DFT results

HSE06 gives CoAgCu2 (Pmm2) a theoretical bandgap of 0.00 eV.
LDA gives hexagonal He (P6_3/mmc) (at 1.5 GPa) a theoretical bandgap of 17.08 eV.
vdW-DF-cx predicts that orthorhombic CdFe2O4 (Imma) (keeping the MgFe2O4 lattice) has a theoretical bandgap of 0.00 eV. In experiments on unstrained CdFe2O4 (Fd-3m), the band gap is 2.3 eV.
BLYP predicts that pyrite PdSe2 has a theoretical bandgap of 0.00 eV. As measured, PdSe2 (orthorhombic, Pbca) has a band gap of 0.4 eV (polycrystal, thermal gap, p-type).
rVV10 predicts that C16H4I4As4 (P-1) (at 1.5 GPa) has a theoretical bandgap of 0.00 eV.
HSEsol predicts that tetragonal BaPd2Si2 (P4/nmm) has a theoretical bandgap of 0.00 eV.
optB88-vdW gives tetragonal Ti12Cu3Ni (I4/mmm) (+2% strain applied along the [110] axis) a theoretical bandgap of 0.00 eV.
LDA gives monoclinic InSH (Pm) a theoretical bandgap of 1.47 eV.
rev-vdW-DF2 predicts that rhombohedral SnCd4Se4Te (R3m) has a theoretical bandgap of 0.00 eV.
HSE06 gives orthorhombic Y6Rh2Al5SnGe4 (Amm2) a theoretical bandgap of 0.00 eV.
HSE06 gives monoclinic Sn4SbAs2 (C2) a theoretical bandgap of 0.00 eV.
mBEEF predicts that monoclinic TiAlMo12 (P2/m) (at 12 GPa) has a theoretical bandgap of 0.00 eV.
evGW0@r²SCAN predicts that tetragonal CS2 (P4_2/mnm) (at 4 GPa) has a theoretical bandgap of 4.26 eV.
GW (G₀W₀@r²SCAN) gives rhombohedral K4CdCl6 (R-3c) (-3% biaxial strain parallel to (0001)) a theoretical bandgap of 6.85 eV.
HSE06 gives cubic Li6PO5I (F-43m) a theoretical bandgap of 6.90 eV.
PBEsol gives tetragonal NbMo2O6 (P4_2/mnm) a theoretical bandgap of 0.00 eV.
r2SCAN predicts that trigonal Tl2Te (P-3m1) (ε_biax = +4.5% in the (0001) plane, all other strains zero) (remark: doubtful: two programs disagree under PBEsol) has a theoretical bandgap of 0.55 eV.
GAM gives pyrite-type PbO2 (+2% strain applied along the [111] axis) a theoretical bandgap of 0.00 eV. In experiments on unstrained PbO2 (β, P42/mnm), the optical gap is 1.7 eV.
PBEsol predicts that tetragonal TaV5Rh2 (P-4m2) (+2% biaxial strain parallel to (001)) has a theoretical bandgap of 0.00 eV.
HSE06 predicts that monoclinic ordered CsCuCdSe1.5S0.5 (Cm) has a theoretical bandgap of 2.80 eV.
r²SCANh predicts that Pb3CdSnS5 (R3m) has a theoretical bandgap of 0.94 eV.
GW (G₀W₀@r²SCAN) predicts that monoclinic SiH2F2 (C2/c) has a theoretical bandgap of 10.88 eV.
PBEsol predicts that La2YBiTe2 (Imm2) has a theoretical bandgap of 0.00 eV.
HSE06 gives Sr2LaO3F (P4/nmm) a theoretical bandgap of 3.18 eV.